breakup of the free negative ion MoH2Cl3⁻ into MoHCl3 and H⁻ fragments / ωB97M-V//ωB97X-D3(BJ) (remark: not checked against measurements) / ΔE of dissociation at 0 K: 3.81 eV
Ru solute at the Σ9(221)[1-10] STGB in fcc Cu, one solute atom per 0.77 nm² / DFT (PBEsol) (remark: the same calculation in r2SCAN missed its lab check) / energy change on moving the solute from a substitutional site in bulk Cu to the most stable segregation site: 0.01 eV
t-HfO2 (110) slab in vacuum (P42/nmc, 6 cation layers), indexed on a 3.6 × 3.6 × 5.2 Å cell, with 2 NH3 taken up on each face per 26 Å² cell / r2SCAN+rVV10 (remark: not checked against measurements; the film left that phase as it relaxed, and what it became depends on the search; the phase may yet survive in DFT) / average Bader charge per cation in cation layer 1 from each surface, both sides averaged: 2.62 e / average Bader charge per cation in cation layer 2 from each surface, both sides averaged: 2.65 e / average Bader charge per cation in cation layer 3 from each surface, both sides averaged: 2.65 e
cubic Ir (space group Fm-3m), Br–vacancy complex, Br next to 12 Ir / r2SCAN meta-GGA (remark: rough, from a coarse k-mesh) / Ω_rel: 5.6 Å3
gas-phase ion-pair formation e⁻ + WO(NMe2) → W(NMe2)⁺ + O⁻ + e⁻ / ωB97M-V//ωB97X-D3(BJ) (remark: not checked against measurements) / E_th (thermochemical, 0 K): 12.22 eV
graphite(0001), one impact of a neutral 30 eV Ar atom, incident along the normal, aimed at a point 0.1 Å from the highest C atom, on a line that passes 0.10 Å from C at the top and 1.36 Å from C at the top, slab at 0 K, depths below the host's highest atom, negative above it / r2SCAN molecular dynamics (remark: one trajectory, not a mean) / ΔPE at 1.1 fs: -0.03 eV / ΔPE at 6.5 fs: 0.20 eV / ΔPE at 12 fs: 2.26 eV / ΔPE at 17.9 fs: 10.23 eV / ΔPE at 22.5 fs: 15.48 eV / ΔPE at 29.4 fs: 16.47 eV
diamond-cubic Ge (space group Fd-3m), vanadium (V, which isn't a vacancy) on Ge's site / DD-RSH-CAM (remark: an unsure finite-size correction; spin-orbit coupling matters here, and is left out; may be too deep; less sure for a partly filled d or f shell; this method missed its lab check) / acceptor ionization energy (0/-): 0.14 eV / acceptor level (0/-) below E_c: 0.57 eV
gas-phase reaction Al(CH3CH(CH2)CH3)2Cp → Al(CH3CH(CH2)CH3)(CH3)Cp + CH3CHCH2 / transition-state theory on r2SCAN-D4//PBE0-D3(BJ) with Lindemann falloff (remark: the same calculation in ωB97M-V missed its lab check on main-group rates; a bond opens before this saddle, over an unknown barrier) / upper bound on the rate constant as log10(k/s⁻¹), 300 °C, 100 Pa N2: -1.8
elementary step *SiN → *N + *Si on Mo(110) / optB88-vdW//rev-vdW-DF2 (remark: the same calculation in rev-vdW-DF2 missed its lab check) / activation barrier relative to the adsorbed reactant: 0.31 eV
a free-standing (-111) film of 5 cation layers cut from monoclinic (P21/c) ZrO2, with 3 H2O taken up on each face per 44 Å² cell / PBEsol on r2SCAN+rVV10 geometries (remark: not checked against measurements) / energy above the monoclinic bulk (space group P21/c), with H2O referenced to the free molecule at 0 K: -52.7 meV per cation
the gas-phase reaction SiCl3(O2CH) → SiHCl3 + CO2 / r2SCAN-D4//PBE0-D3(BJ) (remark: not checked against measurements) / single-step barrier height in enthalpy at 298 K: 214.3 kJ mol⁻¹
2H-WSe2, Au_i / r2SCAN+rVV10 with HSE06 band edges (remark: a lower state may be missing) / upper limit of the stable charge-state range: 1 e / lowest stable charge state: -1 e
wurtzite GaN (space group P63mc), As_N, neutral, 1e20 defects/cm³ / HSE06 (partly with r2SCAN force constants) + T-matrix and Boltzmann transport (remark: the same calculation in r2SCAN missed its lab check) / 300 K lattice thermal conductivity k_⊥c: 127 W m-1 K-1 / lattice contribution to the thermal conductivity in the c direction at room temperature: 126 W m-1 K-1
amorphous InGaZnO4, O atom (bonded to 3 In and 1 Ga at 1.87 to 2.47 Å), defect-free, quenched sample 5 / HSE06 on r2SCAN geometries (remark: such values missed their lab check; a learned potential made the glass) / ¹⁷O quadrupole coupling C_Q (eQV_zz/h): 3.04 MHz
initially bare TiN(100), after replacing 8.4 N per nm² by 3 F each, 0.71 nm² cell / r2SCAN+rVV10 (remark: a rebuilt layer, which a real surface needn't reach) / broken back-bond count per simulation cell: 5
amorphous In-Ga-Zn-O (In:Ga:Zn = 2:1:3), In atom (bonded to 7 O; to 6 O without the defect; 3.48 Å from the defect) at an O vacancy holding one H (charge -1; as H on metal; the missing O was bonded to 1 In and 2 Zn; nearest metals Zn at 1.9 Å, Zn at 2.2 Å, In at 2.4 Å, In at 2.8 Å and Zn at 3.1 Å) / r2SCAN meta-GGA (remark: not checked against measurements; a learned potential made the glass; it may ionize in a larger cell; metals trap two of the electrons, and in HSE06 such forms are almost never as stable as charge +1; without the cell's charged background, about 0.2 eV higher per unit of positive charge; with the core hole its sign may differ) / initial-state In 1s core-level shift (CLS) from the mean In binding energy in the defect-free film: 0.26 eV / In 1s binding energy shift without final-state effects, relative to the same atom in the absence of the defect: 0.20 eV
the gas-phase abstraction NbCl5 + SiCl3 → NbCl4 + SiCl4 / CCSD(T)//ωB97X-D3(BJ) (remark: the same calculation in ωB97M-V missed its lab check on transition metals' reaction enthalpies) / 298 K reaction enthalpy: -177.9 kJ mol⁻¹
nonpolar orthorhombic Pbcn polymorph of HfO2 at cation fractions of 12.5% Ga and 12.5% Ta, stress-free, one quasi-random Hf24Ga4Ta4O64 cell / r2SCAN meta-GGA (remark: not checked against measurements) / shortest axis of the pseudocubic unit cell: 4.847 Å / intermediate pseudocubic lattice parameter: 5.154 Å / longest edge of the pseudocubic cell: 5.700 Å
gas-phase oxidative addition Pt(CH3)2(cod) + CH3OH → PtH(CH3O)(CH3)2(cod), cod: 1,5-cyclooctadiene / ωB97X-D3(BJ) (remark: the path may end in a higher isomer of the product) / ΔS_r(T = 298 K, P = 1 bar): -173.3 J/(mol K) / ΔZPE of reaction: 4.5 kJ mol⁻¹
amorphous In-Ga-Zn-O (In:Ga:Zn = 2:1:2), O atom (bonded to 3 In; 3.22 Å from the defect) at interstitial H (charge +1; as a hydroxyl; nearest metals Ga at 2.3 Å, Ga at 2.3 Å, Zn at 2.7 Å, In at 2.8 Å and Zn at 3.0 Å) / r2SCAN meta-GGA (remark: not checked against measurements; a learned potential made the glass; without the cell's charged background, about 0.2 eV higher per unit of positive charge; with the core hole its sign may differ) / initial-state O 1s core-level shift (CLS) from the mean O binding energy in the defect-free film: -0.75 eV / O 1s binding energy shift without final-state effects, relative to the same atom in the absence of the defect: 0.00 eV
the first transition state in the aqueous cleavage of the Si-O bond of Si(OSiH3)2F-OSiH3 (a cluster model of SiO2) by NH2O⁻, 3 further explicit waters, etchant at 1 mol/L, associative path; at this point: Si-O forms and H transfer / B3LYP-D4/C-PCM / Si-O bond distance (bond to the leaving group): 1.623 Å / unsigned wavenumber of the imaginary mode: 148 1/cm / Si···O distance for the bond being formed: 2.342 Å / ∠(incoming group···central atom–leaving group): 84 deg
gaseous Si(NC4H8), name: (pyrrolidino)silicon / binary-encounter-Bethe (BEB) theory on Hartree-Fock orbitals with an ωB97M-V threshold (remark: not checked against measurements) / maximum total electron-impact ionization cross section: 15.7 Å² / electron kinetic energy at the ionisation cross-section peak (E_peak): 68 eV
gas-phase reaction S(NMe2) → S + NMe2 / CCSD(T)//PBE0-D3(BJ) (remark: not checked against measurements) / BDE at 298 K: 304.3 kJ mol⁻¹
Cr_Mo-V_Se defect pair in a free-standing 2H-MoSe2 monolayer / r2SCAN+rVV10 (remark: such values missed their lab check) / double acceptor level (-/2-) above E_v: 2.12 eV / double acceptor level (-/2-) below E_c: -0.55 eV / CTL (-1/-2) w.r.t. vacuum: -3.46 eV